Compound & Symmetry & Case & Functional & Remark & Result \\
\hline
PbZrSr$_2$O$_6$ & P4/mmm, tetragonal & constrained to the Sr$_2$ZrRuO$_6$ lattice & PBE & - & avg. NN distance r$_{NN}$ 2.195 angstrom; ⟨d⟩ from the Pb site to its 6 NNs 2.050 angstrom \\
zirconium nitride chloride & - & nanosheet, in-plane uniaxial ε = +1.5%, ⊥ shortest lattice translation, other dimensions kept constant & r2SCAN & - & avg. NN distance r$_{NN}$ 2.349 angstrom; height difference Δz between the highest and lowest atoms 6.188 angstrom; minimum first-shell distance around Zr 2.146 angstrom; d$_{max}$ from Zr to its first coordination shell 2.157 angstrom \\
antifluorite lithia & - & ε$_{biax}$ = +1.6% in the (111) plane, all other strains zero & PBEsol & - & avg. NN distance r$_{NN}$ 1.986 angstrom; minimum first-shell distance around O 1.986 angstrom; d$_{max}$ from O to its first coordination shell 2.014 angstrom \\
Ta$_4$ZrC$_5$ & R-3m, rhombohedral & uniaxial strain ∥ [0001]: +2.4%, transverse dimensions constant & r2SCAN & - & avg. NN distance r$_{NN}$ 2.259 angstrom; minimum first-shell distance around Ta 2.241 angstrom; d$_{max}$ from Ta to its first coordination shell 2.268 angstrom \\
InBN$_2$ & P-6m2, hexagonal & constrained to the GaBN$_2$ lattice & r²SCAN+rVV10 & - & avg. NN distance r$_{NN}$ 1.692 angstrom; ⟨d⟩ from the In site to its 3 NNs 1.692 angstrom \\
InNa$_2$BC$_2$ & P-6m2, hexagonal & constrained to the Na$_2$GaBC$_2$ lattice & PBEsol & doubtful & avg. NN distance r$_{NN}$ 2.090 angstrom; ⟨d⟩ from the In site to its 3 NNs 1.828 angstrom \\
niobium dioxide & - & nanosheet & PBEsol & - & avg. NN distance r$_{NN}$ 2.060 angstrom; height difference Δz between the highest and lowest atoms 2.336 angstrom; lattice parameter a 2.939 angstrom; ⟨d⟩ from the O site to its 3 NNs 2.060 angstrom \\
wurtzite GaSb & P63mc & +3.6% biaxial strain in the (0001) plane, other dimensions held & PBEsol & - & avg. NN distance r$_{NN}$ 2.691 angstrom; minimum first-shell distance around Sb 2.691 angstrom; d$_{max}$ from Sb to its first coordination shell 2.715 angstrom \\
cobalt triarsenide & Im-3, cubic & constrained to the CoP$_3$ lattice & PBE & - & avg. NN distance r$_{NN}$ 2.187 angstrom; ⟨d⟩ from the As site to its 4 NNs 2.296 angstrom \\
TiWO$_4$ & Cmmm, orthorhombic & uniaxial strain ∥ [010]: +3%, transverse dimensions constant & PBE & - & avg. NN distance r$_{NN}$ 2.003 angstrom; minimum first-shell distance around O 1.977 angstrom; d$_{max}$ from O to its first coordination shell 2.103 angstrom \\
InTi$_2$C MAX phase & - & ε$_{biax}$ = +1.5% in the (11-20) plane, all other strains zero & PBEsol & - & avg. NN distance r$_{NN}$ 2.348 angstrom; minimum first-shell distance around C 2.115 angstrom; d$_{max}$ from C to its first coordination shell 2.130 angstrom \\
Nb$_2$PAs & P-6m2, hexagonal & constrained to the Cr$_2$PAs lattice & PBE & - & avg. NN distance r$_{NN}$ 2.452 angstrom; ⟨d⟩ from the Nb site to its 8 NNs 2.543 angstrom \\